Calculated properties

Tl₂MnSnTe₄ [#121], (100) facet, 4.2 Å film; r2SCAN (remark: not the ground state); electron affinity χ: 4.5 eV